DFT results

## K1 N2 O3 Ti4 [P-6m2, No. 187]
r²SCAN+rVV10 results
incompressibility: 200 GPa

## Al22 Ga1 Gd1 Ge6 O48 [P1, No. 1]
DFT-r2SCAN results
incompressibility: 191 GPa

## Ga1 In1 N2 [C222, No. 21]
DFT-r2SCAN results
incompressibility: 165 GPa

## Ba7 O24 Ta8 [P-3m1, No. 164]
DFT-r2SCAN results
incompressibility: 159 GPa

## Cu1 Li1 O2 [C2/m, No. 12]
r²SCAN+U+rVV10 results
incompressibility: 97 GPa

## La4Si2O8NF [P21]
DFT-r2SCAN results
incompressibility: 94 GPa

## LaSi [Cmcm]
r²SCAN+rVV10 results
incompressibility: 72 GPa

## N2 Sc1 Y1 [R-3m, No. 166]
r²SCAN+rVV10 results
incompressibility: 191 GPa

## Ca1 F6 Rb4 [R-3c, No. 167]
r²SCAN+rVV10 results
incompressibility: 32 GPa

## Mg2SnSiN4 [Pc]
r²SCAN+rVV10 results
incompressibility: 159 GPa

## C2 Nb1 Th1 [Pnma, No. 62]
DFT-PBEsol results
incompressibility: 210 GPa

## As3 B4 O16 Sb1 [P-4, No. 81]
DFT-r2SCAN results
incompressibility: 53 GPa